{"formula": "AlGaMo₄W₂", "sg": "P1", "xc": "r2SCAN+SOC", "remark": "doubtful: it includes the strain energy of another functional's geometry", "formation energy [eV/atom]": -0.15}
{"formula": "CdCoCsH₆", "sg": "P312", "xc": "rSCAN", "remark": "doubtful: it includes the strain energy of another functional's geometry", "formation energy [eV/atom]": -0.13}
{"formula": "Co₆CrY", "sg": "P4/mmm", "xc": "PET-OMat-S (machine-learned potential)", "formation energy [eV/atom]": 0.10}
{"formula": "C₃H₆Se", "sg": "P2₁/c", "xc": "r2SCAN+D3(BJ)", "formation energy [eV/atom]": -0.10}
{"formula": "FeNaO₆Sb₂", "sg": "R3", "xc": "r2SCAN+rVV10", "remark": "not the ground state; doubtful: it includes the strain energy of another functional's geometry", "formation energy [eV/atom]": -1.64}
{"formula": "BPt₆V₂", "sg": "Fm3̄m", "xc": "OFR2", "formation energy [eV/atom]": -0.33}
{"formula": "LaSm5IrSe2", "sg": "Amm2", "xc": "MACE-MPA-0 (machine-learned potential)", "formation energy [eV/atom]": -0.92}
{"formula": "Ba2CoZnN", "sg": "P4/mmm", "xc": "SCAN+rVV10", "formation energy [eV/atom]": -0.34}
{"formula": "Cl₆CsV", "sg": "R3̄m", "xc": "hybrid DFT (HSE06)", "formation energy [eV/atom]": -1.34}
{"formula": "Mo₃Nb₂Ta", "sg": "I4/mmm", "xc": "optB88-vdW", "remark": "doubtful: it includes the strain energy of another functional's geometry", "formation energy [eV/atom]": -0.15}
{"formula": "BaNiS3", "sg": "P63/mmc", "xc": "DFT (PBEsol)", "formation energy [eV/atom]": -0.99}
{"formula": "O₃TiZn", "sg": "R3̄", "case": "R3̄ configuration, 38% heteroatomic pairs", "xc": "MS-PBEl", "remark": "doubtful: it includes the strain energy of another functional's geometry", "formation energy [eV/atom]": -2.30}